At the r2SCAN level, Rb2Cu2US4 (C2/m) shows an unsigned on-site spin magnetic moment (U, w/ SOC) of 1.82 μ_B.